Computed values

We ran DFT-r2SCAN on Y2Pd5Ge2 (P4/mmm) and found that its plasma energy ħω_p is 3.39 eV, its root-mean-square Fermi velocity is 4.99 ×10⁵ m/s, its resistivity–mean free path product (ρλ) is 23.0 ×10⁻¹⁶ Ω m², its minimum plasma frequency is 3.21 eV, its maximum plasma frequency is 3.48 eV and its ρ × λ (best axis) is 20.9 ×10⁻¹⁶ Ω m².